When AlH4Na (I41/a) is measured, the density is 1.251 g/cm³. At the PBE level, AlH4Na (I-4m2) shows a ρ of 1.226 g/cc, a ⟨d_NN⟩ of 1.786 angstrom, an a-axis lattice constant of 6.649 angstrom, a unit-cell edge length c of 3.309 angstrom and an average distance from the Na site to its 8 nearest neighbors of 2.504 angstrom.

At the PBE level, HgSeSn2Te2 (P-3m1) shows a ρ of 7.178 g/cc, a ⟨d_NN⟩ of 3.079 angstrom, an a-axis lattice constant of 4.419 angstrom, a unit-cell edge length c of 10.56 angstrom and an average distance from the Hg site to its 6 nearest neighbors of 3.115 angstrom.

When AlCl3 (hexagonal) is measured, the density is 2.44 g/cm³ (298 K, fused). According to PBE, AlCl3 (P321) has a ρ of 2.491 g/cc, a ⟨d_NN⟩ of 2.359 angstrom, an a-axis lattice constant of 6.062 angstrom, a unit-cell edge length c of 8.380 angstrom and a minimum distance from Al to any other atom of 2.353 angstrom.

At the PBEsol level, Ni3Te3Tl (P63/m) shows a ρ of 8.588 g/cc, a ⟨d_NN⟩ of 2.645 angstrom, an a-axis lattice constant of 9.091 angstrom, a unit-cell edge length c of 4.124 angstrom and an average distance from the Ni site to its 10 nearest neighbors of 2.573 angstrom.

At the rev-vdW-DF2 level, CdSnSe2 (P4/nmm) shows a ρ of 6.017 g/cc, a ⟨d_NN⟩ of 2.781 angstrom, an a-axis lattice constant of 5.216 angstrom, a unit-cell edge length c of 7.895 angstrom and an average distance from the Se site to its 4 nearest neighbors of 2.827 angstrom.

According to PBEsol, ordered SrZr0.5Ti0.5O3 (Fm-3m) has a ρ of 5.292 g/cc, a ⟨d_NN⟩ of 2.135 angstrom, an a-axis lattice constant of 8.016 angstrom and an average distance from the Sr site to its 4 nearest neighbors of 2.835 angstrom.

At the PBEsol level, InN3Sc2 (C2/m) (ordering with C2/m symmetry, 50% of pairs unlike) shows a ρ of 5.851 g/cc, a ⟨d_NN⟩ of 2.234 angstrom, an a-axis lattice constant of 16.60 angstrom, a cell length b of 3.212 angstrom, a unit-cell edge length c of 5.560 angstrom and a β (conventional cell) of 109.1 °.

According to PBE, HfNbO4 (Cmmm) has a ρ of 7.488 g/cc, a ⟨d_NN⟩ of 2.065 angstrom, an a-axis lattice constant of 6.840 angstrom, a cell length b of 6.970 angstrom, a unit-cell edge length c of 3.120 angstrom and an average distance from the Hf site to its 6 nearest neighbors of 2.085 angstrom.

As measured, unstrained CdGa2O4 (spinel, Fd-3m) has a density of 6.62 g/cm³ (X-ray density). According to PBEsol, spinel CdGa2O4 ((001)-plane biaxial strain: -0.5%) has a ρ of 6.535 g/cc, a ⟨d_NN⟩ of 2.028 angstrom, a minimum first-shell distance around Ga of 2.010 angstrom, a maximum first-shell bond length around gallium of 2.022 angstrom and a lattice strain perpendicular to the (001) planes of 0.823 %.

At the PBE level, B6Fe3MnNi2 (Amm2) shows a ρ of 6.904 g/cc, a ⟨d_NN⟩ of 1.969 angstrom, an a-axis lattice constant of 8.883 angstrom, a cell length b of 2.938 angstrom, a unit-cell edge length c of 7.460 angstrom and an average distance from the Mn site to its 7 nearest neighbors of 2.157 angstrom.

At the PBEsol level, ordered In0.5Al0.5P (P-4m2) shows a ρ of 3.718 g/cc and a ⟨d_NN⟩ of 2.420 angstrom.

As measured, AlIr (Pm-3m) has a density of 13.709 g/cm³ (X-ray) and a = 2.977 Å (B2). According to r2SCAN, B2 AlIr (Pm-3m) has a ρ of 13.56 g/cc, a ⟨d_NN⟩ of 2.593 angstrom, an a-axis lattice constant of 2.994 angstrom and an average distance from the Al site to its 8 nearest neighbors of 2.593 angstrom.